Computed values

According to optB88-vdW, Ga2Al3P3Se3 [Pmm2] has a CBM effective mass of 0.41 mₑ.
According to DFT-LDA, Ga2In3Sc3N8 [P2/m] (remark: doubtful) has a CBM effective mass of 0.39 mₑ.
At the r2SCAN meta-GGA level, IrNaSSe [R3m] shows a CBM effective mass of 0.29 mₑ.
According to DFT (PBEsol), Al5InAs3Sb3 [P3m1] has a CBM effective mass of 0.08 mₑ.